DFT results

We ran r2SCAN on r2SCAN+rVV10 geometries on a free-standing (001) film of 6 cation layers cut from monoclinic (P21/c) HfO2 (2×1 cell, bare, doped with 2 Nd for Hf and 1 O vacancy per 53 Å² cell, dopants in the second cation layer) (remark: the same calculation in r2SCAN+rVV10 missed its lab check; the doped film is only metastable with the dopants in the middle) and found that its E_seg (vs. film center, < 0 favorable) is -0.310 eV per Nd.
When a freestanding ZrO2 membrane with (001) faces and 6 cation layers, derived from the monoclinic P21/c polymorph (dopants in the second cation layer: 2 Nd for Zr and 1 O vacancy in a bare 2×1 cell of 54 Å²) is calculated with one-shot HSE06 on r2SCAN+rVV10 orbitals and geometries (remark: the same calculation in r2SCAN+rVV10 missed its lab check; includes a lasting rearrangement of the host; the doped film is only metastable with the dopants in the middle; includes a rearrangement of a face with the dopants in the middle), the E_seg (vs. film center, < 0 favorable) is -0.640 eV per Nd.
We ran PBEsol on r2SCAN+rVV10 geometries on a freestanding Hf0.5Zr0.5O2 membrane with (001) faces and 6 cation layers, derived from the monoclinic P21/c polymorph (2×1 cell with Hf and Zr in alternating planes, unpassivated surfaces, 2 Nd replacing Hf and 1 O vacancy per 53-Å² cell, dopants in the outer cation layer at the side with the lower vacuum level before doping) (remark: the same calculation in r2SCAN+rVV10 missed its lab check; includes a lasting rearrangement of the host) and found that its E_seg (vs. film center, < 0 favorable) is -0.898 eV per Nd.